Simulation summary

Task: estimate the r2SCAN+rVV10 result for the ligand transfer F* + SiBr4 → Br* + SiFBr3, which hands Br to a top Hf atom (originally bonded to 6 F) on amorphous-phase HfF4 (1.39 nm² supercell) (remark: one site of one small amorphous model).
Answer: bond length of the newly formed Br–Hf bond in the product state 2.46 angstrom